Simulation summary

Compound; Space group; Functional; Remark; Average electron effective mass [m0]
Cd3PbTe4; Pmm2; r²SCAN+rVV10; doubtful; 0.26
Al2AsSb; I-42d; mTASK; doubtful; 0.32
Sr2SF2; P-3m1; GLLB-SC; -; 0.75
Mg2Cd4SeSTe4; Cm; r2SCAN meta-GGA; -; 0.14
Al5P3As2; R3m; HSE06 hybrid DFT; -; 0.32
KCs2P; Fm-3m; HSE06 hybrid DFT; -; 0.20
K2NaLiZn2S4; C222; r2SCAN meta-GGA; -; 0.28
KLiMgTe2; P3m1; LAK; -; 0.24
MgSbO3; R-3; r2SCAN meta-GGA; -; 0.71
PoTeCl2; C2/m; rev-vdW-DF2; -; 0.20
Na2PbSe2O8; R-3m; rVV10; doubtful; 0.59
CaPdF6; Fm-3m; EV93; doubtful; 1.76